Calculated properties

According to PET-OMat-S (machine-learned potential), CoPtCu5 in Cm has a formation energy of 0.0 eV/atom.